Q: What does r2SCAN meta-GGA give for Sr₅Mg₄In₄ (No. 87)?
A: The field gradient Vzz (Mg) is 1.17 ×10²¹ V/m², the field gradient's asymmetry (Mg) is 0.03, the quadrupole coupling size (Mg) is 5.62 MHz, the highest NQR line (Mg) is 1.69 MHz, the field gradient Vzz (In) is 4.79 ×10²¹ V/m² and the field gradient's asymmetry (In) is 0.52.

Task: estimate the r2SCAN meta-GGA result for BaCaAu₂In₂ (No. 164).
Answer: field gradient Vzz (Au) 20.7 ×10²¹ V/m², field gradient's asymmetry (Au) 0.00, quadrupole coupling size (Au) 274 MHz and highest NQR line (Au) 137 MHz

Task: estimate the r2SCAN meta-GGA result for Tl₂CaOsO₆ (No. 12).
Answer: field gradient Vzz (Os) -0.21 ×10²¹ V/m², field gradient's asymmetry (Os) 0.97, quadrupole coupling size (Os) 4.47 MHz and highest NQR line (Os) 2.56 MHz

Q: What does r2SCAN meta-GGA give for Sr₂Ir₃O₉ (No. 197)?
A: The field gradient Vzz (Ir) is -28.4 ×10²¹ V/m² and the field gradient's asymmetry (Ir) is 0.82.

Q: What does r2SCAN meta-GGA give for Ca4PtBi (C2/c)?
A: The field gradient Vzz (Pt) is -7.08 ×10²¹ V/m² and the field gradient's asymmetry (Pt) is 0.84.

Q: What does r2SCAN meta-GGA give for La₆IrAg₅ (No. 65)?
A: The field gradient Vzz (Ir) is -5.38 ×10²¹ V/m², the field gradient's asymmetry (Ir) is 0.88, the quadrupole coupling size (Ir) is 106 MHz and the highest NQR line (Ir) is 59.6 MHz.

Task: estimate the r2SCAN+rVV10 result for K2Pd2UTe4 (C2/m).
Answer: field gradient Vzz (Pd) -6.68 ×10²¹ V/m² and field gradient's asymmetry (Pd) 0.97

Q: What does r2SCAN meta-GGA give for WMnCoIr (Pmmm)?
A: The field gradient Vzz (W) is 5.29 ×10²¹ V/m² and the field gradient's asymmetry (W) is 0.96.